Calculated properties

| Formula | Case | Functional | Remark | ¹⁷O quadrupole coupling C_Q (eQV_zz/h) [MHz] | EFG tensor asymmetry |
|---|---|---|---|---|---|
| low-density amorphous InGaZnO₄ (4.75 g/cm³) | O atom (bonded to 2 In and 2 Zn; 3.93 Å from the defect) at interstitial H (charge +1; as a hydroxyl; nearest metals Zn at 2.5 Å, Ga at 2.6 Å, Zn at 2.6 Å, In at 2.6 Å and In at 2.8 Å) | r²SCAN | such values missed their lab check; a learned potential made the glass | 3.03 | 0.53 |